monoclinic LiSeF₅ in Cc was studied in DFT-r2SCAN, where its density of states effective mass for electrons equals 7.4 m_0, its effective density of states at the conduction band edge at 300 K equals 5e+20 cm^-3, its energy offset of the second conduction band from the first equals 0.34 eV, its effective mass of a hole (m*h) equals 10 m_0, its density-of-states mass md* for holes equals 18 m_0 and its VB effective density of states at 300 K equals 1.9e+21 cm^-3.

orthorhombic La₂NpN₄ in Pbam was studied in DFT-r2SCAN, where its density of states effective mass for electrons equals 2.8 m_0, its effective density of states at the conduction band edge at 300 K equals 1.2e+20 cm^-3, its separation between the lowest conduction band and the next one of the same spin equals 0.00 eV, its effective mass of a hole (m*h) equals 15 m_0, its density-of-states mass md* for holes equals 11 m_0 and its VB effective density of states at 300 K equals 9.2e+20 cm^-3.